reaction Mo(PhEt)2* → Mo(cyclo[C(CHCH3)CHCHCHCHCH])(PhEt)* + H* on Mo(110) precovered with 1.1 PhEt per nm², 1.75 nm² cell, PhEt: ethylbenzene
functional: r2SCAN+rVV10//rev-vdW-DF2
remark: the same calculation in rev-vdW-DF2 missed its lab check on clean surfaces' barriers; any barrier to entering the layer is left out
transition-state energy referenced to the vapor-phase reactant: -1.82 eV

the reaction Rh(acac)3* → Rh(acac)2* + acac* on Rh(111) precovered with 5.1 O per nm², 1.57 nm² cell, acac: acetylacetonate
functional: r2SCAN+rVV10//rev-vdW-DF2
remark: the same calculation in rev-vdW-DF2 missed its lab check on clean surfaces' barriers; the energy of spin polarization is rev-vdW-DF2's; any barrier to entering the layer is left out; DFT didn't follow the whole path; the slab's lower magnetic state isn't used
transition-state energy referenced to the vapor-phase reactant: -1.11 eV

the reaction MoOI4* → MoI4* + O* on Si-terminated tetragonal MoSi2(112)
functional: optB88-vdW//rev-vdW-DF2
remark: the same calculation in rev-vdW-DF2 missed its lab check; an earlier saddle may be higher
transition-state energy referenced to the vapor-phase reactant: -3.90 eV

dissociation of adsorbed CH3OH into adsorbed CH2OH and H on Ru(0001) at an EtCp precoverage of 1.3 nm⁻², in-plane cell area 1.59 nm²
functional: optB88-vdW//rev-vdW-DF2
remark: the same calculation in rev-vdW-DF2 missed its lab check on clean surfaces' barriers; any barrier to entering the layer is left out
transition-state energy referenced to the vapor-phase reactant: 0.16 eV

dissociation of adsorbed CH3Cl into CH3* and Cl* on Si-terminated TaSi2(10-12)
functional: RPBE//rev-vdW-DF2
remark: a structure isn't fully relaxed
transition-state energy referenced to the vapor-phase reactant: 1.05 eV

cyclo[C(CH2CH3)(SiI3)CHCHCHCH]* → EtCp* + SiI3* on Si-terminated CoSi2(111)
functional: RPBE//rev-vdW-DF2
transition-state energy referenced to the vapor-phase reactant: 1.71 eV

dissociation of adsorbed CH3NH2 into CH3NH* and H* on Al-terminated RuAl(100)
functional: r2SCAN+rVV10//rev-vdW-DF2
remark: the same calculation in rev-vdW-DF2 missed its lab check
transition-state energy referenced to the vapor-phase reactant: -0.13 eV

loss of a single I ligand (Al(acac)I2* → Al(acac)I* + I*) on RhAl(110) with mixed Al/Rh termination, acac: acetylacetonate
functional: rev-vdW-DF2
remark: this method missed its lab check; the barrier may be too low, as DFT didn't follow the whole path
transition-state energy referenced to the vapor-phase reactant: -2.95 eV

the reaction SiH3N(C(CH3)(NCH(CH3)2))(CH(CH3)2)* → iPr-amd* + SiH3* on Co(0001), iPr-amd: N,N'-diisopropylacetamidinate
functional: RPBE//rev-vdW-DF2
remark: the path may rise further; it probably has a faster way to split; only an estimate, as no saddle converged; further bonds break past the saddle
transition-state energy referenced to the vapor-phase reactant: 1.60 eV

reaction HBr* → Br* + H* on Si-terminated C54-TiSi2(111) precovered with 8.8 Br per nm², in-plane cell area 1.36 nm²
functional: optB88-vdW//rev-vdW-DF2
remark: the same calculation in rev-vdW-DF2 missed its lab check on clean surfaces' barriers; the layer has a lower arrangement that the search missed; the surface itself rearranges; the layer rearranges into a higher form than its reference, and a lower one may exist; the search may have missed a lower arrangement of the layer; may include a further rebuilding of the surface; the layer is metastable
transition-state energy referenced to the vapor-phase reactant: 0.65 eV

*CH3CH2CH2CH3 → *CH3CH2CH2CH2 + *H over Pt(111)
functional: RPBE//rev-vdW-DF2
transition-state energy referenced to the vapor-phase reactant: 1.24 eV

reaction Ni(dmap)2* → Ni(CH3N(CH2)CH2CH(CH3)O)(dmap)* + H* on Ni(111), dmap: 1-dimethylamino-2-propoxide
functional: RPBE//rev-vdW-DF2
transition-state energy referenced to the vapor-phase reactant: 1.36 eV

the reaction Cu(iPr-amd)* → Cu* + iPr-amd* on Al-terminated θ-CuAl2(001) precovered with 21.9 Cu per nm², 1.83 nm² cell, iPr-amd: N,N'-diisopropylacetamidinate
functional: optB88-vdW//rev-vdW-DF2
remark: the same calculation in rev-vdW-DF2 missed its lab check on clean surfaces' barriers; the saddle has no imaginary mode on a rigid slab; the surface itself rearranges; counts from the reactant's rearranged layer; the layer is metastable
transition-state energy referenced to the vapor-phase reactant: -4.36 eV
transition-state energy relative to that on the clean surface, both referenced to the gas phase: -0.50 eV

the reaction cyclo[C(CH2CH3)(SiI3)CHCHCHCH]* → (EtCp)* + SiI3* on Ru/Si-terminated CsCl-type RuSi(110)
functional: RPBE//rev-vdW-DF2
remark: a lower path, on which other bonds change too, may exist; only an estimate, as no saddle converged
transition-state energy referenced to the vapor-phase reactant: 1.47 eV

reaction AlH3(N(CH3)3)* → AlH2(N(CH3)3)* + H* on Al/Ni-terminated NiAl(110) precovered with 22.4 Ni per nm², in-plane cell area 0.94 nm²
functional: r2SCAN+rVV10//rev-vdW-DF2
remark: the same calculation in rev-vdW-DF2 missed its lab check on clean surfaces' barriers; may include the slab's own magnetism
transition-state energy referenced to the vapor-phase reactant: -3.40 eV
transition-state energy relative to that on the clean surface, both referenced to the gas phase: -1.14 eV

SiF3I(ads) → SiF2I(ads) + F(ads) on Si-terminated IrSi(011) (axes b < a < c)
functional: RPBE//rev-vdW-DF2
remark: the path may rise further; only an estimate, as no saddle converged; further bonds break past the saddle
transition-state energy referenced to the vapor-phase reactant: 0.93 eV